Within DFT (r2SCAN), YPd₄HgCd(010) surface in Cmmm is found to have a surface energy per unit area of 0.89 J/m².
MnTaTe in F4̄3m was studied in DFT (r2SCAN), where its shear modulus equals 91 GPa and its tensile modulus equals 234 GPa.
Within DFT (r2SCAN), LaCuZn in Pnma is found to have a magnetic moment of 0.00 μ_B/atom.
Co₄Al₅Si in P3m1 was studied in DFT (r2SCAN), where its shear modulus equals 96 GPa and its tensile modulus equals 239 GPa.
The (101) surface of ZnGa5HfN7 in C222 was studied in RPBE, where its energy of adsorption of NH₃ (GGA-RPBE) equals -1.43 eV.
La₂MgAl₂O₇ in P4̄2₁m was studied in DFT (r2SCAN), where its magnetic moment equals 0.00 μ_B/atom.
Zn₄Ti₃Ge₃O₁₆ in P1 was studied in DFT (r2SCAN), where its formation energy from the elements equals -2.26 eV/atom.
Within DFT (r2SCAN), K₃PtO₄ in P2/c is found to have a magnetic moment of 0.00 μ_B/atom.
Within r²SCAN+rVV10, ZnBe₃Te₄(112̄0) surface in P3m1 is found to have an IP of 5.40 eV.
Within DFT (r2SCAN), W₂CoB₂ in Immm is found to have a density of 14.65 g cm⁻³, a decomposition energy (negative if stable) of -17 meV per atom, a cohesion energy of 7.03 eV/atom and a DOS at the Fermi level of 0.47 per eV per atom.
KNaTeOF6 in P21/c was studied in DFT (r2SCAN), where its formation energy from the elements equals -2.34 eV/atom.
Within DFT (r2SCAN), Ti₈Hg₆N₅ in P3̄m1 is found to have a cell volume per atom of 14.7 Å^3/atom.